## pristine AlN(10-10), Cl atom (in Cl4Si2; bonded to Si, and to Al of the surface; one of 2 alike) of reacted Si2Cl6 (split into Cl4Si2 (on Al and N) and 2 × Cl (on Al)), at a coverage of 1.08/nm²
PBEsol ΔSCF on r²SCAN+rVV10 geometries results
remark: not checked against measurements; other products may be lower
Cl 2p3/2 core-level shift (CLS) from the line of Cl bound to Si in gas-phase Si2Cl6: -0.94 eV

## antiferrodistortive TiSrO3, gold dopant on a titanium site, charge -2, spin 1/2, about C1 symmetry, nucleus: Sr with 11 O at 2.55 to 2.91 Å, 3.4 Å from the atom with the most spin
r²SCAN on HSE06 geometries results
remark: this charge is never the stable one; some of the distortion may be the host's own
⁸⁷Sr QCC (eQV_zz/h): -15.1 MHz
N↑ − N↓ in the atom's Voronoi cell: -0.001 electrons

## near-interface V_O plus F for Al2O3 on In-terminated InP(001), 0.1 Å into the amorphous Al2O3 from interface 1, the upper cation-terminated (001) face of InP against Al2O3
DFT-HSE06 results
remark: one site in one model; includes a wider rearrangement of the stack; a lower structure may be missing; not checked against measurements
energy gained by binding F, relative to interstitial F 5.8 Å into a-Al2O3, for E_F at the InP valence-band edge: 3.46 eV

## GaSb [F-43m], Ga PKA, PKA bonded to 4 Sb, 144-atom supercell, T = 0 K, recoil about 3° off [-1-1-1] and 68° from the direction to a bonded neighbor, impact parameter 2.3 Å with the Sb atom 4.5 Å ahead
r²SCAN molecular dynamics results
peak kinetic energy of the most energetic secondary recoil for a primary recoil of 5.76 eV: 1.7 eV
peak kinetic energy of the most energetic secondary recoil for a primary recoil of 6.31 eV: 0.2 eV
peak kinetic energy of the most energetic secondary recoil for a primary recoil of 6.91 eV: 0.2 eV

## reaction Al(C2H5)Cl* → AlCl* + C2H5* on Al-terminated D0₂₃-ZrAl3(110)
r²SCAN+rVV10//rev-vdW-DF2 results
remark: the same calculation in rev-vdW-DF2 missed its lab check
forward activation barrier from the adsorbed reactant: 0.37 eV

## gas-phase ligand exchange InF3 + Si(CH3)3(N(CH3)2) → In(N(CH3)2)F2 + SiF(CH3)3
PBE0-D3(BJ)//ωB97X-D3(BJ) results
remark: not checked against measurements
ΔH of reaction at 298 K: -67.3 kJ mol⁻¹

## β-Si3N4(0001) with 6.0 NH2 and 6.0 NH per nm², band of the antisymmetric C-H stretch of CH3 bonded to N (the higher in wavenumber of 2 such; one mode per cell) at the reacting site before the step N-Hf(NH2)(NEtMe)2* + NH3 → N-Hf(NH2)2(NEtMe)* + HNEtMe (earlier: Hf(NEtMe)4 binds at N-H and loses NEtMe as HNEtMe, then NH3 replaces the grafted group's NEtMe with NH2, releasing HNEtMe), 1.5 nm² cell
r²SCAN+rVV10 results
remark: not checked against measurements
IR intensity per cell from the dynamic dipole normal to the surface: 0.0 km/mol

## gaseous SnMe3(dmp), name: (3-dimethylaminopropyl)trimethyltin
G0W0@ωB97X-D3(BJ)//ωB97X-D3(BJ) results
E_B of occupied level 1 (numbered from the HOMO, degenerate levels grouped): 8.6 eV

## amorphous 2:1:3 indium-gallium-zinc oxide, Ga atom (bonded to 4 O; 3.38 Å from the defect) at an O vacancy (charge 0; the missing O was bonded to 2 In and 1 Zn; nearest metals In at 2.0 Å, Zn at 2.3 Å, In at 2.6 Å, Zn at 2.6 Å and In at 3.0 Å)
HSE06 on r²SCAN geometries results
remark: such values missed their lab check; a learned potential made the glass; it may ionize in a larger cell
nuclear quadrupole coupling constant C_Q of ⁷¹Ga: 19.5 MHz

## cubic BN, boron-on-nitrogen antisite defect, charge +1, spin 1/2, about Cs symmetry, nucleus: N with 4 B at 1.55 to 1.57 Å, 2.54 Å from the atom with the most spin, mean of 2 alike
DFT-HSE06 results
remark: the ground state is unsure
net p-electron spin within the atom's projector augmented-wave sphere: 0.029 electrons

## amorphous indium-gallium oxide (1:5 In:Ga), O atom (bonded to 3 Ga at 1.88 to 1.92 Å), quenched, defect-free, sample ID 7
DFT-r2SCAN results
remark: such values missed their lab check; a learned potential made the glass
¹⁷O quadrupole coupling C_Q (eQV_zz/h): 3.57 MHz
EFG asymmetry parameter η: 0.85

## clean Si(100)-p(2×2) asymmetric-dimer surface after addition of 10.2 Cl/nm², one impact of a neutral 15 eV Ar atom, normal-incidence trajectory aimed 0.1 Å off the highest atom (Cl), 0.10 Å from Cl at height 1.0 Å above the top and 1.68 Å from top-level Si, slab at 0 K
r²SCAN molecular dynamics results
remark: one trajectory, not a mean
maximum depth d_max of Ar below the topmost host atom (negative above it): -2.37 Å
projectile–Cl distance of closest approach: 1.84 Å
projectile–Si distance of closest approach: 3.03 Å
peak recoil kinetic energy of any single Si atom in the slab: 1.18 eV
peak recoil kinetic energy of any single Cl atom in the slab: 12.02 eV

## reaction Rh(CH2CHCHCH2)* + O* → Rh(CH2CHCHCH)* + OH* on the Rh(100) surface
optB88-vdW//rev-vdW-DF2 results
remark: the same calculation in rev-vdW-DF2 missed its lab check
activation barrier with respect to the separately adsorbed reactants: 1.32 eV

## Al3Ir(0001) [P63/mmc], Na3As-type, slab thickness 15.5 Å, relaxation in 1×1 periodicity, cleavage between layers 1.24 Å apart, Al outermost on each face, Al lying 1.06 Å under the outermost atom
DFT-r2SCAN results
remark: r2SCAN probably overstates the clean faces' magnetism; may depend on the slab's thickness
vertical shift from the bulk lattice site (positive towards the vacuum): 0.18 Å
in-plane displacement from the bulk position: 0.00 Å
partial charge from Bader analysis: 1.92 e
minimum Al-Ir distance: 2.474 Å
local magnetic moment: 0.00 μ_B

## interstitial O near the interface of monoclinic HfO2(001) on amorphous SiO2, 5.4 Å into the amorphous SiO2 from interface 2, bonded to 2 Si at charge 0, bonded to 2 Si at charge -2
DFT-r2SCAN results
remark: one site in one model; a metastable level in HSE06; the defect moves or rebonds away from this site; the same calculation in HSE06 missed its lab check
Fermi level above the monoclinic HfO2 VBM at which charge states 0 and -1 have equal formation energy: 1.61 eV

## clean (111) surface of copper, intact adsorbed ZnEt2, at a coverage of 0.67/nm²
r²SCAN on r²SCAN+rVV10 geometries results
remark: at best metastable, as a reacted form is lower
work function of the adsorbate-covered surface: 4.51 eV

## amorphous indium-gallium oxide (1:1 In:Ga), O atom (bonded to 2 In and 1 Ga; 3.81 Å from the defect) at interstitial H (charge -1; as H on metal; nearest metals In at 1.8 Å, In at 2.1 Å, In at 3.1 Å, Ga at 3.3 Å and Ga at 3.3 Å)
DFT-r2SCAN results
remark: not checked against measurements; a learned potential made the glass; usually not the lowest form at this charge; includes a lasting rearrangement of the glass; without the cell's charged background, about 0.2 eV higher per unit of positive charge; with the core hole its sign may differ
initial-state oxygen 1s core-electron binding energy minus its mean value in the film without defects: -0.47 eV
initial-state O 1s core-level binding energy shift relative to the same atom in the defect-free structure: 0.09 eV

## LiTaO3 [R3c], (10-11) surface, LiNbO3-type structure, 16.9 Å slab, relaxed in the 1×1 cell, a corrugated cut whose sides interlock by 0.60 Å, with O outermost on both sides, on one of the slab's two faces, for the Ta atom 1.82 Å below the outermost atom
DFT-r2SCAN results
remark: may depend on the slab's thickness; the slab may have begun to change phase, so it may depend on the thickness
vertical shift from the bulk lattice site (positive towards the vacuum): 0.00 Å
in-plane displacement from the bulk position: 0.19 Å
partial charge from Bader analysis: 2.82 e
minimum Ta-O distance: 1.81 Å

## TiSi2 [Cmcm], Zr on Si's site, the lowest of the inequivalent sites, rich limits set by the pure elements or spontaneous vacancies, ignoring other compounds
DFT-r2SCAN results
remark: not checked against measurements
Zr impurity formation energy in the Ti-rich limit, referenced to bulk Zr: 0.28 eV
Zr impurity formation energy in the Si-rich limit, referenced to bulk Zr: 0.98 eV

## CH3CH(CH3)CH3(a) → CH3CH(CH2)CH3(a) + H(a) on RuAl(110)-Al/Ru
rev-vdW-DF2 results
remark: this method missed its lab check
forward activation barrier from the adsorbed reactant: 0.67 eV
apparent activation energy relative to the gas-phase reactant: 0.09 eV

## wurtzite-type GaN with zinc substituted on 8.33% and zirconium on 8.33% of the cation sites, (0001) epitaxial film, +2% biaxial strain, alloy modeled by one Ga40Zn4Zr4N48 SQS
r²SCAN+rVV10 results
Bader charge of Ga (average): 1.65 e
Bader charge of Zn (average): 1.11 e
Bader charge of Zr (average): 2.31 e
Bader charge of N (average): -1.66 e

## pristine GaN(10-10), Si atom (bonded to 4 F, and to N of the surface) of intact adsorbed SiF4, at a coverage of 1.01/nm²
PBEsol ΔSCF on r²SCAN+rVV10 geometries results
remark: its lab check passed, but had no case like this; partly dissociated, with a bond stretched by over 18%
binding energy E_b of the silicon 2p3/2 level with respect to the vacuum level of the surface without adsorbates (calibrated to one measured line): 108.37 eV

## clean (110) face of TiO2 in the rutile structure, adsorbed product of the step N2H4 → NHNH2* + H* (N2H4 dissociates at a bond to H), at a coverage of 0.87/nm²
r²SCAN on r²SCAN+rVV10 geometries results
remark: the product may have lower forms
change in the vacuum energy level from the adsorbate-free to the adsorbate-covered surface: -0.98 eV

## an antiparallel bilayer of CdI2-type CaBr2 sliding from AbC AcB to AbC BaC stacking, sites lettered from the bottom, anions in capitals
DFT (LDA) results
remark: the same calculation in r2SCAN+rVV10 missed its lab check
domain wall width w_shear (FK model): 2.87 nm